Crystal & Space group & Case & Theory & Remark & Result \\
\hline
germanium (Ge) & P-62m, No. 189 & - & GGA-PBEsol & - & N(E) within ~0.2 eV of E$_{F}$ 0.478 states/eV per atom \\
Rb$_{4}$GaI$_{5}$ & I4, No. 79 & - & RS-DDH+SOC & - & calculated energy gap 5.12 eV \\
MgLa$_{2}$SnO$_{6}$ & R-3, No. 148 & - & r²SCAN & - & atomic volume 12.9 Å^3/atom \\
Cu2HgSiS4 & I-42m & - & PET-MAD-S 1.6 (machine-learned potential) & without LO-TO splitting & highest phonon wavenumber at q = 0 (without LO–TO splitting) 485 cm^-1 \\
chalcopyrite cadmium tin diarsenide & - & -0.5% equibiaxial strain in (100) & HSE & - & atomic volume 28.1 Å^3/atom \\
ZrCu$_{3}$ & P6$_{3}$/mmc, No. 194 & - & PET-MAD-S 1.6 (machine-learned potential) & - & enthalpy of formation -0.09 eV atom⁻¹ \\
YAuInAl4 & P4/mmm & on the lattice of YRhInAl4 & r²SCAN & - & 300 K lattice-scattering resistivity in the basal plane 17.60 micro-ohm cm; c-axis ρ$_{e}$-ph at 300 K 31.68 micro-ohm cm; total EPC strength λ 0.437; mean free path of electrons at 300 K 9.532 nm \\
CdZnTe$_{2}$ & I-42d, No. 122 & - & DD-r2SCANH & - & calculated energy gap 1.95 eV \\